First-principles data

elementary step SiCl₂* → SiCl* + Cl* on the Ni-terminated (100) surface of δ-Ni₂Si (axes b < a < c); optB88-vdW//rev-vdW-DF2 (remark: not checked against measurements); energy change of the surface reaction, each species adsorbed on its own -0.16 eV
MoO(OH)Cl₂* → MoO₂Cl₂* + H* on the Si-terminated Mo₅Si₃(110) surface; RPBE//rev-vdW-DF2 (remark: this method puts whole depositions too far uphill; a bond is so stretched that an adsorbate may be little more than its pieces); energy change of the surface reaction, each species adsorbed on its own 0.45 eV
reaction Mo(OH)* → Mo* + OH* on Si-terminated hexagonal MoSi2(10-11); r²SCAN+rVV10//rev-vdW-DF2 (remark: this method puts whole depositions too far uphill); energy change of the surface reaction, each species adsorbed on its own 0.48 eV
the reaction cyclo[C(CHC)CHCHCHCH]* + O* → cyclo[C(CHC)CCHCHCH]* + OH* on Ir(111); optB88-vdW//rev-vdW-DF2 (remark: not checked against measurements); energy change of the surface reaction, each species adsorbed on its own 0.86 eV
stepped Si(001)-(2×1) with nonrebonded SB steps, H-terminated except at the reaction site, reaction Br* + H* → HBr(g) (recombinative desorption) at two neighbouring atoms of a step's edge (Ge-Br and Ge-H), 4.73 nm² simulation cell; r²SCAN+rVV10 (remark: not checked against measurements; a state with two lone dangling bonds may have a lower, spin-polarized form); energy of reaction to the adsorbed products (desorption not included) 2.39 eV
the reaction MoO(OH)Br2* → MoOBr2* + OH* on Si-terminated Mo3Si(110); r²SCAN+rVV10//rev-vdW-DF2 (remark: this method puts whole depositions too far uphill); energy change of the surface reaction, each species adsorbed on its own 0.03 eV
Si₃N₄ (amorphous), reaction Si-N + NH3 → Si-NH2 + H-N of one molecule with one Si-N bond, one bond chosen as representative, 1.74 Å long, coordination 4 N at the attacked Si and 3 Si at the leaving N, angles to the bond at that N 118° and 124°; PBE0-D3(BJ) on r²SCAN+rVV10 geometries (remark: the same calculation in r2SCAN+rVV10 missed its lab check on reaction energies; a learned potential made the glass; other bonds change too; the attacked bond doesn't fully break); ΔE_rxn (vs. free molecule + empty glass, negative = favourable) 2.11 eV
reaction HBr* + O* → OH* + Br* on W(110); optB88-vdW//rev-vdW-DF2 (remark: not checked against measurements); energy change of the surface reaction, each species adsorbed on its own -1.17 eV
the reaction CH3C(C)CHC* → CH2C(C)CHC* + H* on Ru(0001); r²SCAN+rVV10//rev-vdW-DF2 (remark: not checked against measurements); energy change of the surface reaction, each species adsorbed on its own -0.21 eV
reaction HCl* + O* → OH* + Cl* on Ru/Si-terminated CsCl-type RuSi(110); RPBE//rev-vdW-DF2 (remark: not checked against measurements); energy change of the surface reaction, each species adsorbed on its own -0.90 eV
the reaction MoH2Cp2* + O* → MoH2(Cp)* + cyclo[CH(O)CHCHCHCH]* on Mo(110); r²SCAN+rVV10//rev-vdW-DF2 (remark: this method puts whole depositions too far uphill); energy change of the surface reaction, each species adsorbed on its own -0.40 eV
elementary step CNH₂* → CNH* + H* at the Co/Si-terminated (100) surface of CoSi; RPBE//rev-vdW-DF2 (remark: not checked against measurements); energy change of the surface reaction, each species adsorbed on its own -0.20 eV
the reaction Al(hfac)* → Al* + hfac* on Rh(111), hfac: hexafluoroacetylacetonate; rev-vdW-DF2 (remark: this method puts whole depositions too far uphill); energy change of the surface reaction, each species adsorbed on its own 1.20 eV
reaction Ti(CH3CH(CH3)O)* + H* → Ti* + CH3CH(CH3)OH* on Al-terminated γ-TiAl(110); optB88-vdW//rev-vdW-DF2 (remark: this method puts whole depositions too far uphill); energy change of the surface reaction, each species adsorbed on its own 1.92 eV
PtCl₂(CO)₂(a) + SiI₃(a) → PtCl(CO)₂(a) + SiClI₃(a) step at the silicon-terminated (011) plane of PtSi (indexed with b < a < c); RPBE//rev-vdW-DF2 (remark: this method puts whole depositions too far uphill; a pose with a barely broken bond is lower; a bond is so stretched that an adsorbate may be little more than its pieces); energy change of the surface reaction, each species adsorbed on its own -0.14 eV
the reaction CH3CH(CH3)O* → CH3C(CH3)O* + H* on Al-terminated Al3Ti(110); rev-vdW-DF2 (remark: not checked against measurements); energy change of the surface reaction, each species adsorbed on its own 0.95 eV
the reaction AlI3* + RhCl3* → AlClI3* + RhCl2* on Al/Rh-terminated RhAl(110); r²SCAN+rVV10//rev-vdW-DF2 (remark: this method puts whole depositions too far uphill); energy change of the surface reaction, each species adsorbed on its own -0.50 eV
hydrogen-passivated germanium (110) surface, reaction H* + H* → H2(g) (recombinative desorption) at two top atoms that surface each other across a trough (Ge-H and Ge-H), 1.36 nm² simulation cell; r²SCAN+rVV10 (remark: not checked against measurements); energy change of reaction, final state = separated products 1.65 eV; energy of reaction to the adsorbed products (desorption not included) 1.63 eV; energy required to desorb the gaseous product 0.02 eV
HCN* → CH* + N* on the Al-terminated RuAl(100) surface; rev-vdW-DF2 (remark: not checked against measurements); energy change of the surface reaction, each species adsorbed on its own 0.37 eV
the reaction NbF5* + Si* → NbF4* + SiF* on Si-terminated NbSi2(10-12); RPBE//rev-vdW-DF2 (remark: this method puts whole depositions too far uphill); energy change of the surface reaction, each species adsorbed on its own -1.53 eV
reaction Co(acac)* → Co(CH3C(O)CHC(CH2)O)* + H* on Al/Co-terminated CoAl(110), acac: acetylacetonate; rev-vdW-DF2 (remark: this method puts whole depositions too far uphill; the program warned about an electronic state); energy change of the surface reaction, each species adsorbed on its own -0.31 eV
amorphous WO3 with 4.1 OH per nm² (a model of tungsten's native oxide), reaction [C4H9S]* + MoCl5 → Cl* + [C4H9S]MoCl4 at a full inhibitor layer of butanethiol (bound by BuSH + OH* → C4H9S* + H2O; 4.1 per nm²), 1.46 nm² cell; optB88-vdW//r²SCAN+rVV10 (remark: not checked against measurements; a structure isn't fully relaxed; one patch of a glass that a learned potential made; other bonds change too); energy of the adsorbed products relative to the separated reactants -0.42 eV
a-Al₂O₃ (7.2 OH/nm²), reaction [CHO2]* + MoO2Cl2 → Cl* + [CHO2]MoO2Cl* at a full inhibitor layer of HCOOH (bound by HCOOH + OH* → CHO2* + H2O; 4.5 per nm²), 1.11 nm² periodic slab model; r²SCAN+rVV10 (remark: not checked against measurements; one patch of a glass that a learned potential made; other bonds change too; the slab has a lower form); energy of the adsorbed products relative to the separated reactants -0.64 eV
dissociation of adsorbed NC(O)O into adsorbed NCO and O on Cu(111); rev-vdW-DF2 (remark: not checked against measurements); energy change of the surface reaction, each species adsorbed on its own -0.84 eV
MgSiO₃ (amorphous), reaction Si-O + NH3 → Si-NH2 + H-O of one molecule with one Si-O bond, minimum over the sampled bonds of this type; PBE0-D3(BJ) on r²SCAN+rVV10 geometries (remark: the same calculation in r2SCAN+rVV10 missed its lab check on reaction energies; a learned potential made the glass; the search is unsure in glasses with a metal; the attacked bond doesn't fully break); ΔE_rxn (vs. free molecule + empty glass, negative = favourable) -0.23 eV
Si(100)-(2×1), with one Cl on each dimer atom, reaction SiHCl3 → SiHCl2* + Cl* (opening one of the surface's Si-Si bonds), 1.18 nm² cell; HSE06-D3(BJ)//r²SCAN+rVV10 (remark: not checked against measurements); energy of the adsorbed products relative to the separated reactants 1.62 eV
reaction Co(acac)* + H* → Co* + Hacac* on Si-terminated CoSi2(111), Hacac: acetylacetone (enol), acac: acetylacetonate; rev-vdW-DF2 (remark: this method puts whole depositions too far uphill); energy change of the surface reaction, each species adsorbed on its own 0.39 eV
reaction CpH* → (Cp)* + H* on Mo/N-terminated β-Mo2N(001); optB88-vdW//rev-vdW-DF2 (remark: not checked against measurements); energy change of the surface reaction, each species adsorbed on its own 0.15 eV
decomposition of SiHOCH(CH₃)₂* into CH₃CH(CH₃)O* + SiH* on the Si-terminated (021) facet of TiSi₂ in the C49 structure (cell axes a < c < b); rev-vdW-DF2 (remark: not checked against measurements; the surface itself rearranges); energy change of the surface reaction, each species adsorbed on its own -0.85 eV
bare TiN(100), reaction W(CO)6 → W(CO)5* + CO*, 1.16 nm² cell; rev-vdW-DF2//r²SCAN+rVV10 (remark: not checked against measurements); energy of the adsorbed products relative to the separated reactants -1.14 eV
GaSb(110) clean surface, reaction Zn (adatom) + Ga (top layer) → Zn (top layer) + Ga (adatom) (an adatom's exchange into the top layer), 1.58 nm² simulation cell; r²SCAN+rVV10 (remark: not checked against measurements); reaction energy (ΔE_rxn) 0.17 eV
bare wurtzite ZnO(10-10), etch step HCl(g) → Cl (on 1 Zn) + H (on 1 O) (HCl splitting its H-Cl bond, starting over Zn and O), 1.34 nm² cell; rev-vdW-DF2//r²SCAN+rVV10 (remark: not checked against measurements); E(product) − E(separated reactants) -1.85 eV; energy of the same dissociation (from the separated reactants to its lowest product found, which may be bonded otherwise than in the equation) -1.98 eV